We ran optB88-vdW on orthorhombic V3GaC (Cmcm) (under an applied pressure of 6 GPa) and found that its average DOS within approximately ±0.2 eV of the Fermi level is 0.607 states/eV per atom.
We ran PBEsol on orthorhombic TaB (Cmcm) and found that its average DOS within approximately ±0.2 eV of the Fermi level is 0.212 states/eV per atom and its average v_F is 6.550 10⁵ m/s.
When W2RuPd2Si4 (P3m1) is calculated with LDA, the average DOS within approximately ±0.2 eV of the Fermi level is 0.393 states/eV per atom.
We ran EV93 on Li3SbS4 (I4/mmm) (remark: doubtful: the average over energy may be far from the value at the Fermi level itself, and can even change the other way) and found that its average DOS within approximately ±0.2 eV of the Fermi level is 0.480 states/eV per atom.
We ran BEEF-vdW on V3Co2 (C2/c) (on the lattice of Mn3Co2) and found that its average DOS within approximately ±0.2 eV of the Fermi level is 1.153 states/eV per atom.
When orthorhombic Ba2CuAsBi (Cmc21) is calculated with PBEsol, the average DOS within approximately ±0.2 eV of the Fermi level is 0.567 states/eV per atom.
When rhombohedral Bi3Se4 (R-3m) (under an applied pressure of 0.5 GPa) is calculated with MS-B86bl, the average DOS within approximately ±0.2 eV of the Fermi level is 0.389 states/eV per atom.
We ran PBEsol on hexagonal GaSn (P-6m2) and found that its average DOS within approximately ±0.2 eV of the Fermi level is 0.490 states/eV per atom.
When 2H-TaTe2 is calculated with OFR2, the average DOS within approximately ±0.2 eV of the Fermi level is 0.940 states/eV per atom.
We ran PBEsol on tetragonal Ti3Mo4 (I4/mmm) (under an applied pressure of 10 GPa) and found that its average DOS within approximately ±0.2 eV of the Fermi level is 1.032 states/eV per atom.
We ran LDA (VWN) on monoclinic Fe3Co (P2/m) and found that its average DOS within approximately ±0.2 eV of the Fermi level is 0.852 states/eV per atom, its average v_F is 3.197 10⁵ m/s, its DOS spin polarization near E_F is -5.96 % and its largest single-site spin moment (m_max) is 2.420 μB.
When SrNiRuGe2 (I-4m2) is calculated with HSE06, the average DOS within approximately ±0.2 eV of the Fermi level is 0.216 states/eV per atom.
When orthorhombic BaPbAsCl (Pmm2) is calculated with r2SCAN, the average DOS within approximately ±0.2 eV of the Fermi level is 0.196 states/eV per atom.
When C11b Cr2Al (I4/mmm) is calculated with r2SCAN+rVV10, the average DOS within approximately ±0.2 eV of the Fermi level is 0.771 states/eV per atom and the average v_F is 3.055 10⁵ m/s.
We ran WC on hexagonal HfZrAsP (P-6m2) and found that its average DOS within approximately ±0.2 eV of the Fermi level is 0.257 states/eV per atom.
We ran PBEsol on orthorhombic Ni3Ag2Ga (Cmmm) and found that its average DOS within approximately ±0.2 eV of the Fermi level is 0.488 states/eV per atom.